First-principles data

r²SCAN predicts that an O atom (bonded to 3 In and 1 Zn; 3.95 Å from the defect) at an O vacancy (charge 0; the missing O was bonded to 2 In and 1 Zn; nearest metals In at 1.7 Å, In at 1.9 Å, Zn at 2.1 Å, In at 3.4 Å and In at 3.5 Å) in In-Ga-Zn oxide (amorphous, 10:1:1 metal atomic ratio) (remark: not checked against measurements; a learned potential made the glass; it may ionize in a larger cell; with the core hole its sign may differ) has an O 1s binding energy shift without final-state effects, relative to the O average in the defect-free film of 0.37 eV and an O 1s binding energy shift in the initial-state approximation, relative to the same atom without the defect of 0.16 eV.
r2SCAN on HSE06 geometries predicts that W on Hf's site in monoclinic HfO2 [P21/c] (charge -2, spin 1, about C1 symmetry, nucleus: O with 3 Hf at 2.06 to 2.13 Å, 2.8 Å from the atom with the most spin) (remark: this charge is never the stable one) has an eQV_zz/h at the ¹⁷O nucleus of 0.88 MHz and a Voronoi atomic spin population ρ of 0.034 electrons.
HISS gives H_i near the m-ZrO2(001)/a-SiO2 interface (6.3 Å into the amorphous SiO2 from interface 1, bonded to 1 O at charge +1, bonded to 1 Si at charge -1, Fermi level at the VBM of monoclinic ZrO2, against H2 molecules) (remark: one site in one model; not checked against measurements) a defect formation energy in charge state +1 of -2.90 eV and a defect formation energy in charge state 0 of 2.30 eV.
transition-state theory on r2SCAN+rVV10 predicts that one triplet O2 molecule in bond-switching model of amorphous SiO2 at normal density (at the bottleneck of one simulation cell, in a ring of 7 Si and 7 O, centered 2.46 Å from the nearest atom of the unperturbed glass, shortest O–O contact 2.52 Å) (remark: this method missed its lab check on average over such films; the glass is a bond-switching model; the search can miss sites where the gas takes an electron or reacts; uncertain by an order of magnitude or more; this model of silica is too open, and so too permeable) has a log₁₀[P/(mol m⁻¹ s⁻¹ Pa⁻¹)] (that cell, dilute gas, 25 °C) of -23.2, a log₁₀[P/(mol m⁻¹ s⁻¹ Pa⁻¹)] (that cell, dilute gas, 200 °C) of -20.3, a log₁₀[P/(mol m⁻¹ s⁻¹ Pa⁻¹)] (that cell, dilute gas, 400 °C) of -18.8 and a log₁₀[P/(mol m⁻¹ s⁻¹ Pa⁻¹)] (that cell, dilute gas, 900 °C) of -17.1.
HSE06 on r2SCAN geometries gives a Ga atom (bonded to 5 O; 2.98 Å from the defect) at interstitial H (charge -1; as a hydroxyl; nearest metals Zn at 2.2 Å, In at 2.4 Å, In at 2.6 Å, In at 2.7 Å and Ga at 3.0 Å) in In-Ga-Zn oxide (amorphous, 3:1:2 metal atomic ratio) (remark: such values missed their lab check; a learned potential made the glass; metals trap two of the electrons, and in HSE06 such forms are almost never as stable as charge +1) a C_Q(⁷¹Ga) of -22.7 MHz.
LAK on r2SCAN geometries gives an O atom (bonded to 1 In and 3 Zn; 2.95 Å from the defect) at interstitial H (charge +1; as a hydroxyl; nearest metals Zn at 2.6 Å, In at 2.8 Å, Zn at 2.8 Å, In at 2.9 Å and Ga at 3.0 Å) in In-Ga-Zn oxide (amorphous, 5:1:3 metal atomic ratio) (remark: such values missed their lab check; a learned potential made the glass; includes a lasting rearrangement of the glass) a C_Q(¹⁷O) of 1.66 MHz.
r²SCAN predicts that an O atom (bonded to 1 In, 1 Ga and 1 Zn; 3.88 Å from the defect) at interstitial H (charge -1; as H on metal; nearest metals Zn at 1.7 Å, In at 1.9 Å, Zn at 3.2 Å, Ga at 3.3 Å and Ga at 3.3 Å) in In-Ga-Zn oxide (amorphous, 1:1:2 metal atomic ratio) (remark: not checked against measurements; a learned potential made the glass; usually not the lowest form at this charge; without the cell's charged background, about 0.2 eV higher per unit of positive charge; with the core hole its sign may differ) has an O 1s binding energy shift without final-state effects, relative to the O average in the defect-free film of -0.06 eV and an O 1s binding energy shift in the initial-state approximation, relative to the same atom without the defect of 0.01 eV.
ωB97M-V//PBE0-D3(BJ) predicts that gaseous [MnBr2]2 (remark: spin-contaminated; a ground state's spin is unsure) has a spin multiplicity of the lowest-energy spin state of 1.
r2SCAN+rVV10//rev-vdW-DF2 predicts that the reaction Ru(PhEt)(chd)* + O* → Ru(cyclo[C(CHCH3)CHCHCHCHCH])(chd)* + OH* on Ru(0001) precovered with 5.0 O per nm² (1.59 nm² cell, PhEt: ethylbenzene, chd: 1,3-cyclohexadiene) (remark: the same calculation in rev-vdW-DF2 missed its lab check on clean surfaces' barriers) has an activation energy relative to the separately adsorbed reactants of 1.59 eV.
scalar-relativistic PBE0 gives an isolated neutral F–Ga atom pair (head-on impact, CM-frame energies, lowest electronic state obtained) (remark: not checked against measurements) a distance of closest approach r0 at E = 1 eV of 1.298 Å, a distance of closest approach r0 at E = 3 eV of 1.259 Å, a distance of closest approach r0 at E = 10 eV of 1.166 Å, a distance of closest approach r0 at E = 30 eV of 1.025 Å, a distance of closest approach r0 at E = 100 eV of 0.821 Å and a distance of closest approach r0 at E = 300 eV of 0.604 Å.
rev-vdW-DF2 predicts that the reaction OSiO* → SiO* + O* on Mo(321) (remark: not checked against measurements) has a reaction energy E_rxn, non-interacting separate adsorbates of -0.84 eV.
optB88-vdW//rev-vdW-DF2 predicts that N(CH3)2 adsorbed on the O-precovered (6.4 nm⁻²), Al/Ni-terminated NiAl(110) surface (lateral cell area: 0.94 nm²) (remark: the same calculation in rev-vdW-DF2 missed its lab check on clean surfaces; the search may have missed a lower arrangement of the layer) has a formation energy (gas-phase references: CH4, NH3, H2) of 1.03 eV and an adsorption energy relative to that on the clean surface (positive = destabilized) of -0.32 eV.
transition-state theory on r2SCAN+rVV10 gives the reaction Si-O + H2O → Si-OH + H-O of one molecule with one Si-O bond in amorphous MgSiO3 (at one 1.61 Å bond picked as typical, with the attacked Si bonded to 4 O, and the leaving O to 1 Si and 3 Mg at angles of 82°, 99° and 113° to the bond) (remark: not checked against measurements; a learned potential made the glass; other bonds change too; may be several orders of magnitude too high; the search is unsure in glasses with a metal; the attacked bond doesn't fully break; no tunnelling or back reaction) a log10 of the reaction rate per bond in s⁻¹ at 25 °C, in equilibrium with the gas at 1 bar of -19.5.
RPBE//rev-vdW-DF2 gives MoNI2* dissociation to MoI2* and N* on β-Mo2N(001) (Mo/N termination) (remark: this method puts whole depositions too far uphill; the program warned about an electronic state) a reaction energy E_rxn, non-interacting separate adsorbates of -0.01 eV.
RPBE//rev-vdW-DF2 predicts that CCO(ads) → C2(ads) + O(ads) on the Co(0001) surface has an activation energy (Ea) relative to the adsorbed reactant state of 2.43 eV.
transition-state theory on r2SCAN+rVV10 predicts that the reaction Si-O + H2 → Si-H + H-O of one molecule with one Si-O bond in carbon-doped oxide (SiCOH) with one CH3 for every three Si (amorphous Si30C10O55H30 model) (attack on Si bonded to 4 O, cleaving one typical 1.61 Å bond to O that bridges 2 Si at 142°) (remark: not checked against measurements; the glass is a bond-switching model; no tunnelling or back reaction) has a log10 of the frequency factor in s⁻¹ at 900 °C, zero-point term included of 8.9.
HISS gives defect complex of an oxygen vacancy and an added chlorine atom near the a-SiO2/a-InGaZnO4 heterointerface (model 2) (0.5 Å deep in a-InGaZnO4, measured from interface 1) (remark: one site in one model; includes a wider rearrangement of the stack; a lower structure may be missing; not checked against measurements) a passivation reaction energy referenced to Cl2 molecules, with the Fermi level at mid-gap of amorphous InGaZnO4 (negative = exothermic) of -1.18 eV and a passivation energy relative to HCl less 1/2 H2, EF at midgap of amorphous InGaZnO4 (negative if exothermic) of -0.16 eV.
r2SCAN-D4/SMD//B3LYP-D4 gives water attack on the SiN_x model cluster Si(NH2)F2-NHSiH3 in the aqueous phase with rupture of the Si–N bond (model with 3 extra explicit waters, reacting associatively in pure water) (remark: this method missed its lab check) a TS4 Gibbs free energy w.r.t. reactants at infinite separation (Si–O bond making, 25 °C) of 5.3 kJ/mol, a ΔG(INT4) vs. separated reactants (adduct, 25 °C) of -5.0 kJ/mol, a G(TS5) − G(separated reactants) at 25 °C for the step with 2 H transfers of 3.7 kJ/mol, a relative free energy ΔG of the adduct IM5 at 25 °C (separated reactants taken as zero) of -49.5 kJ/mol, a Gibbs energy of the sixth activated complex (Si-N cleavage) minus the summed Gibbs energies of the isolated reactants at 25 °C of -28.7 kJ/mol and a free energy of the product complex with respect to the isolated reactants at 25 °C of -64.9 kJ/mol.
LAK on r2SCAN geometries gives an O atom (bonded to 2 In and 2 Ga; 3.50 Å from the defect) at an O vacancy (charge +2; the missing O was bonded to 3 In; nearest metals In at 2.3 Å, In at 2.5 Å, In at 2.7 Å, Ga at 3.2 Å and Ga at 3.6 Å) in amorphous InGaZnO4 of low density (4.75 g/cm³) (remark: such values missed their lab check; a learned potential made the glass) a C_Q(¹⁷O) of 3.12 MHz.
HSE predicts that gadolinium replacing germanium in cristobalite-like germanium diselenide [#122] (remark: not checked against measurements) has a highest thermodynamically stable charge state of 1 e and a lowest charge state that is stable of -1 e.
rev-vdW-DF2 gives OH adlayer on Al-terminated RuAl(100) (lateral cell area: 1.07 nm²) (remark: not checked against measurements; at best metastable in rev-vdW-DF2; lies above a mixture of thinner and denser layers in rev-vdW-DF2) an average formation energy per adsorbate at a coverage of 15.8 nm⁻², relative to gas-phase H2O and H2 of -1.07 eV.
HSE predicts that an O vacancy with two H inside, in amorphous InGaZnO (cation ratio In:Ga:Zn = 2:1:1) (averaged over sites) (remark: a learned potential made the glass; not checked against measurements) has a ΔE_fill per H from H2 gas, empty vacancy q = 0, filled vacancy q = 0, EF at CBM (negative = energetically favourable) of 0.24 eV and a ΔE_fill per H from H2 gas, empty vacancy q = +2, filled vacancy q = 0, EF at CBM (negative = energetically favourable) of 0.17 eV.
RPBE//r2SCAN+rVV10 gives the reaction SiH2(g) + Cl* → SiH2Cl* (insertion in a surface bond) at a surface Si atom on Cl-covered Si(001)-2×1 (2.36 nm² cell) (remark: not checked against measurements; a structure isn't fully relaxed) an E_rxn (product vs. separated reactants) of -2.23 eV.
r2SCAN+rVV10 on r2SCAN geometries gives one La interstitial in hydrogenated amorphous silicon carbide, a-SiC:H, at 42% H (in the 0 charge state, mean over the most stable site of each cell) (remark: not checked against measurements; the glass is a bond-switching model; charge or spin leaves the guest in some cells; the glass settled further in some cells) a dissolution energy relative to bulk La of 0.50 eV and an E_sol (ref. free La atom) of -3.72 eV.
ωB97M-V/SMD//B3LYP-D4 gives the aqueous Si(OSiH3)2F-OSiH3 + H2SO4 reaction (Si–O cleavage, SiO2 cluster model) (associative reaction path, 1 M etchant as a preformed complex, 3 added explicit waters) (remark: this method missed its lab check; in ωB97M-V/SMD it lies below a neighboring minimum, so is no barrier from that side) a Gibbs free energy change from the isolated reactants to the second transition state (hydrogen transfer) at 25 °C of 66.5 kJ/mol and a G(TS3, Si-O breaking) − ΣG(isolated reactants) at 25 °C of 73.2 kJ/mol.
RPBE on r2SCAN+rVV10 geometries gives a shorted BaTiO3-based FeCAP (P4mm phase, (001) orientation) with V(001) electrodes (17 cation-containing layers, TiO2 facing the electrodes, body-centred cubic V strained into registry with the film, atomically abrupt, monodomain) (remark: not checked against measurements; the electrode is strained by up to 5.9%; carriers spilled into the film in r2SCAN+rVV10, so barriers and fields reflect a pinned band edge, not the interface) an out-of-plane electric field in the film (negative when opposite to the polarization) of -0.7 MV/cm.
DD-RSH-CAM predicts that boron replacing silicon in B20 ruthenium monosilicide has a nearest-neighbour distance dNN of B (neighbour: Ru), charge -1 of 2.24 Å and a distance of the B atom from the lattice site, charge -1 of 0.15 Å.
CCSD(T)//ωB97X-D3(BJ) predicts that the Nb⁺ + NH2 + 2e⁻ product channel in the electron ionization of gas-phase Nb(NH2) (remark: not checked against measurements; an atom's spin-orbit lowering may be too small) has a 0 K thermochemical threshold energy of 10.67 eV.
RPBE ΔSCF on r2SCAN+rVV10 geometries gives a surface Ta atom (bonded to 5 N, and to O of the adsorbate; 0.5 Å below the adsorbate-free surface's top heavy atom; one of 2 alike) beside reacted acetylacetone (enol) (split into C5H7O (on Ta) and OH (on Ta)) on uncovered, distorted (100) face of TaN in its cubic phase (surface coverage 0.65 nm⁻²) (remark: its lab check passed, but had no case like this; the thin slab distorts; the surface is metastable, as it has a lower form; the slab is probably too thin, so it may be 0.4 eV off; other products may be lower) a ΔBE(Ta 4f7/2) vs. the substrate peak of 0.03 eV.
ωB97X-D3(BJ) gives gaseous RuBr(CO)2 (name: bromodicarbonylruthenium) a net spin population on each carbon monoxide ligand by Hirshfeld partitioning of 0.00.
ωB97M-V//ωB97X-D3(BJ) gives dissociative electron capture by gaseous SnH2(NH2) to give SnH(NH2)⁻ and atomic hydrogen (remark: not checked against measurements) a 0 K thermochemical threshold energy of 1.00 eV.
PBEsol on r2SCAN geometries gives Al interstitial in a-Zr61Ni39 (relaxed from the largest voids, site-averaged) (remark: not checked against measurements; a learned potential made the glass) a dissolution energy relative to bulk Al of -0.52 eV.